Computed values

interstitial Ga near the interface of amorphous SiO₂ on amorphous InGaZnO₄ (model 2) (0.5 Å into the amorphous InGaZnO4 from interface 2, bonded to 5 O at charge +3, bonded to 1 In + 3 O at charge +1, Fermi level at the VBM of amorphous InGaZnO4, against α-Ga) was studied in hybrid DFT (HSE06) (remark: one site in one model; includes a wider rearrangement of the stack; not converged with the cell's size; a hybrid's energy for a metal is a doubtful reference; not checked against measurements), where its formation energy (charge +1) equals -2.57 eV. Within rev-vdW-DF2, MoO(PhEt) adsorbed on Mo(321) precovered with 13.2 O per nm² (1.67 nm² cell, PhEt: ethylbenzene) (remark: this method missed its lab check on clean surfaces; the layer has a lower arrangement that the search missed) is found to have a formation energy (against Mo(s), CH4(g), H2O(g) and H2(g)) of 4.44 eV. interstitial O near the interface of amorphous Al2O3 on amorphous InGaZn4O7 (4.4 Å into the amorphous Al2O3 from interface 1, bonded to 3 Al at charge +2, bonded to 4 Al at charge -2, Fermi level at the VBM of amorphous InGaZn4O7, against O2 molecules) was studied in DFT (r2SCAN) (remark: one site in one model; the defect moves or rebonds away from this site; not checked against measurements), where its formation energy (charge 0) equals 0.75 eV. interstitial O near the interface of Si2N2O on Si(001) (0.6 Å into the Si from interface 2, bonded to 2 Si at charge 0, bonded to 2 Si at charge -2, Fermi level at the VBM of Si, against O2 molecules) was studied in DFT (r2SCAN) (remark: one site in one model; the defect moves or rebonds away from this site; not checked against measurements), where its formation energy (charge 0) equals -3.93 eV and its formation energy (charge -1) equals -0.15 eV. Within hybrid DFT (HSE06), O vacancy close to the GaN(0001)/HfO₂ interface (N-face (0001̄) GaN/a-HfO₂ interface 2, site 4.7 Å into the HfO₂, bonded to 3 Hf, E_F = E_VBM of GaN, μ from O₂ molecules) (remark: one site in one model; not checked against measurements) is found to have a formation energy (charge +1) of 3.09 eV and a formation energy (charge 0) of 6.33 eV. La on the Si site near the interface of SiO₂ on Si₃N₄ (1.8 Å into the amorphous SiO2 from interface 2, at a site bonded to 1 N + 3 O, Fermi level at the VBM of amorphous Si3N4, against double hcp La and Si) was studied in hybrid DFT (HSE06) (remark: one site in one model; a hybrid's energy for a metal is a doubtful reference; not checked against measurements), where its formation energy (charge 0) equals 1.39 eV and its formation energy (charge -1) equals 1.80 eV. Within optB88-vdW//rev-vdW-DF2, HfNI3 adsorbed on Hf/N-terminated HfN(100) (remark: the same calculation in rev-vdW-DF2 missed its lab check) is found to have a formation energy (against Hf(s), HI(g), NH3(g) and H2(g)) of -8.85 eV. Within RPBE//rev-vdW-DF2, SiH₂I adsorbed on silicon-terminated RhSi(011) with the MnP structure (lattice axes b < a < c) and a precoverage of 20.2 Rh per nm² (supercell area of 1.58 nm²) (remark: the same calculation in rev-vdW-DF2 missed its lab check on clean surfaces; an adsorbed state may be short-lived) is found to have a formation energy (against SiH4(g), HI(g) and H2(g)) of -2.97 eV and a change in adsorption energy from the clean surface (positive if weaker) of -1.51 eV. Within r²SCAN+rVV10//rev-vdW-DF2, atomic N adsorbed on Ir(211) precovered with 9.1 NH per nm² (1.09 nm² cell) (remark: the same calculation in rev-vdW-DF2 missed its lab check on clean surfaces) is found to have a formation energy (against NH3(g) and H2(g)) of 1.54 eV and a change in adsorption energy from the clean surface (positive if weaker) of 1.32 eV. O interstitial near the interfaces of HfO₂ on SiO₂ on Si(110) (0.9 Å into the amorphous SiO2 from interface 3, the second interface of SiO2 with HfO2, bonded to 1 Hf + 1 O + 1 Si at charge 0, bonded to 1 Hf + 1 Si at charge -2, Fermi level at the VBM of Si, against O2 molecules) was studied in hybrid DFT (HSE06) (remark: one site in one model; not checked against measurements), where its formation energy (charge 0) equals 1.60 eV. cyclo[C(CH3)CHCCHCH] adsorbed on Al-terminated D023-ZrAl3(110) was studied in r²SCAN+rVV10//rev-vdW-DF2 (remark: the same calculation in rev-vdW-DF2 missed its lab check), where its formation energy (against CH4(g) and H2(g)) equals 6.73 eV. SiH₂I on Si-terminated tetragonal MoSi₂(112) in the presence of preadsorbed iodine (5.6 × 10¹⁴ atoms/cm²) (supercell area of 1.24 nm²) was studied in r²SCAN+rVV10//rev-vdW-DF2 (remark: the same calculation in rev-vdW-DF2 missed its lab check on clean surfaces; the surface itself rearranges; the layer rearranges into a higher form than its reference, and a lower one may exist; an adsorbed state may be short-lived; the search may have missed a lower arrangement of the layer), where its formation energy (against SiH4(g), HI(g) and H2(g)) equals -0.92 eV and its change in adsorption energy from the clean surface (positive if weaker) equals 0.90 eV. SiH3 adsorbed on Rh(211) precovered with 3.7 Si per nm² (1.07 nm² cell) was studied in optB88-vdW//rev-vdW-DF2 (remark: the same calculation in rev-vdW-DF2 missed its lab check on clean surfaces; an adsorbed state may be short-lived), where its formation energy (against SiH4(g) and H2(g)) equals -2.22 eV. Within rev-vdW-DF2, CH₃CH(CH₃)NCHCNCH(CH₃)CH₃ on the Co/Si-terminated (110) surface of CoSi₂ (remark: this method missed its lab check) is found to have a formation energy (against CH4(g), NH3(g) and H2(g)) of 5.72 eV. HCOO on the Ru(0001) surface at a 2,4-dimethylpentadienyl precoverage of 1.3 nm⁻² (1.59 nm² cell, dmpd: 2,4-dimethylpentadienyl) was studied in optB88-vdW//rev-vdW-DF2 (remark: the same calculation in rev-vdW-DF2 missed its lab check on clean surfaces), where its formation energy (against H2O(g), CH4(g) and H2(g)) equals 0.43 eV. Within HSE06 (relaxed in HSE06), interstitial Cl in non-crystalline In-Zn oxide of metal ratio In:Zn = 1:2 (for E_F at the CB minimum and ½Cl₂ as the reservoir, at the position where Cl settles at charge -1 as chloride, with bond distances to Zn of 2.33, 2.51 and 2.66 Å) (remark: a learned potential made the glass; not checked against measurements; one site in one model; includes a lasting rearrangement of the glass) is found to have a formation energy (charge -1) of -0.95 eV. Within rev-vdW-DF2, SiH₂Cl on Si-terminated tetragonal WSi₂(112) in the presence of preadsorbed chlorine (8.0 × 10¹⁴ atoms/cm²) (supercell area of 1.24 nm²) (remark: this method missed its lab check on clean surfaces; the surface itself rearranges; the layer rearranges into a higher form than its reference, and a lower one may exist; the layer has a lower arrangement that the search missed; may include a further rebuilding of the surface) is found to have a formation energy (against SiH4(g), HCl(g) and H2(g)) of -1.04 eV and a change in adsorption energy from the clean surface (positive if weaker) of 0.66 eV. F_O in amorphous In-Ga oxide (In:Ga = 1:1) (mean over sites, E_F = E_c, versus ½F₂ and ½O₂) was studied in HSE06 (relaxed in HSE06) (remark: a learned potential made the glass; not checked against measurements; some sites trap no further electrons), where its formation energy (charge +1) equals -0.72 eV. Within r²SCAN+rVV10//rev-vdW-DF2, Ni(CH₂CHCH₂) adsorbed on the Al-terminated NiAl(100) surface (remark: the same calculation in rev-vdW-DF2 missed its lab check) is found to have a formation energy (against Ni(s), CH4(g) and H2(g)) of 1.38 eV. interstitial H in amorphous In-Y oxide (In:Y = 5:1) (mean over 4 sites with 2 In around the hydroxyl's O, Fermi level at the conduction band minimum, against ½H2) was studied in hybrid DFT (HSE06) (remark: a learned potential made the glass; not checked against measurements), where its formation energy (charge +1) equals -0.74 eV. Within HISS, an O vacancy near the interface of amorphous Al2O3 on monolayer WSe2 (2.1 Å into the amorphous Al2O3 from interface 2, at a site bonded to 3 Al, Fermi level at the VBM of monolayer WSe2, against O2 molecules) (remark: one site in one model; not checked against measurements) is found to have a formation energy (charge +1) of 7.54 eV and a formation energy (charge 0) of 7.32 eV. CN on Si-terminated IrSi(011) (cell axes b < a < c) pre-covered with 15.3 Si/nm² (supercell area of 1.57 nm²) was studied in r²SCAN+rVV10//rev-vdW-DF2 (remark: the same calculation in rev-vdW-DF2 missed its lab check on clean surfaces; the layer is metastable), where its formation energy (against CH4(g), NH3(g) and H2(g)) equals 2.39 eV and its change in adsorption energy from the clean surface (positive if weaker) equals -0.27 eV. Ru(CH3)Cl3 adsorbed on Al/Ru-terminated RuAl(110) was studied in r²SCAN+rVV10//rev-vdW-DF2 (remark: the same calculation in rev-vdW-DF2 missed its lab check; the slab's lower magnetic state isn't used), where its formation energy (against Ru(s), CH4(g), HCl(g) and H2(g)) equals -2.85 eV. SiHCl₂ adsorbed on the Si-terminated (110) face of Mo₃Si after preadsorption of 3.7 PF₃ species per nm² (supercell area of 1.35 nm²) was studied in optB88-vdW//rev-vdW-DF2 (remark: the same calculation in rev-vdW-DF2 missed its lab check on clean surfaces), where its formation energy (against HCl(g), SiH4(g) and H2(g)) equals -2.39 eV and its change in adsorption energy from the clean surface (positive if weaker) equals 0.45 eV. adsorbed Al(CH₃)₂ on RhAl(110) (mixed Al/Rh termination, Al precoverage 9.9 nm⁻²) (supercell area of 1.01 nm²) was studied in RPBE//rev-vdW-DF2 (remark: the same calculation in rev-vdW-DF2 missed its lab check on clean surfaces), where its formation energy (against Al(s), CH4(g) and H2(g)) equals 1.09 eV and its change in adsorption energy from the clean surface (positive if weaker) equals 0.47 eV. O-site vacancy in 14:1 In:W amorphous oxide (cation atomic ratio) (site-averaged, E_F at the CBM, relative to ½O₂) was studied in HISS (remark: a learned potential made the glass; not checked against measurements; single trapped electrons weren't searched, and may be lower in hybrids), where its formation energy (charge +2) equals 3.10 eV. Within RPBE//rev-vdW-DF2, H adatom on CsCl-type RuSi(110) with a mixed Ru/Si termination and a preadsorbed I coverage of 5.1 nm⁻² (supercell area of 0.97 nm²) (remark: the same calculation in rev-vdW-DF2 missed its lab check on clean surfaces; the layer rearranges into a higher form than its reference, and a lower one may exist) is found to have a formation energy (against H2(g)) of 0.23 eV and a change in adsorption energy from the clean surface (positive if weaker) of 0.32 eV. SiH3SiH2SiH2 adsorbed on Si-terminated C54-TiSi2(111) precovered with 4.4 CH3CH(CH3)O per nm² (1.36 nm² cell) was studied in rev-vdW-DF2 (remark: this method missed its lab check on clean surfaces; the surface itself rearranges; the layer rearranges into a higher form than its reference, and a lower one may exist; the layer has a lower arrangement that the search missed; the search may have missed a lower arrangement of the layer), where its formation energy (against SiH4(g) and H2(g)) equals 0.58 eV and its change in adsorption energy from the clean surface (positive if weaker) equals 1.38 eV. a Ga vacancy near the interface of SiO₂ on polar Al₀.₂₅Ga₀.₇₅N (3.9 Å into the Al0.25Ga0.75N from interface 2, the N face, (000-1), of Al0.25Ga0.75N against SiO2, at a site bonded to 4 N, Fermi level at the VBM of Al0.25Ga0.75N, against α-Ga) was studied in HISS (remark: one site in one model; the defect moves or rebonds away from this site; includes a wider rearrangement of the stack; not converged with the cell's size; a hybrid's energy for a metal is a doubtful reference; not checked against measurements), where its formation energy (charge +4) equals 2.74 eV. NiCl at Ni-terminated Ni₂Si(100) (δ phase, b < a < c axis convention) precovered by 15.3 Si per nm² (supercell area of 1.05 nm²) was studied in optB88-vdW//rev-vdW-DF2 (remark: the same calculation in rev-vdW-DF2 missed its lab check on clean surfaces; a bond is so stretched that an adsorbate may be little more than its pieces), where its formation energy (against Ni(s), HCl(g) and H2(g)) equals -1.37 eV and its change in adsorption energy from the clean surface (positive if weaker) equals -0.03 eV. SiH₂I adsorbed on Co/Si-terminated CoSi(100) precovered with 3.2 Me-amd per nm² (1.56 nm² cell, Me-amd: N,N'-dimethylacetamidinate) was studied in rev-vdW-DF2 (remark: this method missed its lab check on clean surfaces; the layer has a lower arrangement that the search missed), where its formation energy (against SiH4(g), HI(g) and H2(g)) equals -1.53 eV. Within HISS, self-trapped holes (a peroxide at charge +2) in amorphous Ga-Zn oxide (Ga:Zn = 5:1) (at most a few Å from an O site at E_VBM, starting coordination 3 × Ga (r = 1.82, 1.86, 1.92 Å), μ_e at the CBM, vs. the perfect film) (remark: a learned potential made the glass; not checked against measurements, and a related check on crystals missed; one site in one model) is found to have a formation energy (charge +2) of 6.10 eV.